Within PBE, GaN (-1.2% biaxial strain in the (11-20) plane) is found to have a strain normal to the (11-20) plane of 0.751 %. Within SevenNet-l3i5 (machine-learned potential), InBSF4 in F-43m (remark: without LO-TO splitting) is found to have a highest zone-center phonon frequency of 991 cm-1. monoclinic LiBSe₂ in Cm (at 10 GPa) was studied in PBE, where its volume equals 15.9 Å³/atom. hexagonal CaKCO₃F in P6̄m2 (-2% biaxial strain in the (0001) plane) was studied in HSE06@PBE, where its computed band gap equals 6.23 eV.